Simulation summary

Compound & System & Functional & Remark & Length of the shortest adsorbate-to-surface Al-W bond [Å] & Length of the shortest adsorbate-to-surface C-W bond [Å] & Length of the shortest adsorbate-to-surface H-W bond [Å] & Maximum change in Al–H bond length upon adsorption [Å] & Maximum change in Al–C bond length upon adsorption [Å] & Maximum change in C–H bond length upon adsorption [Å] \\
\hline
AlHMe2 adsorbed on bare W(110) & not dissociated, surface concentration 0.88E14 cm-2 & r2SCAN+rVV10 & at best metastable, as a reacted form is lower in r2SCAN+rVV10 & 2.68 & 2.37 & 1.81 & 0.199 & 0.146 & 0.028 \\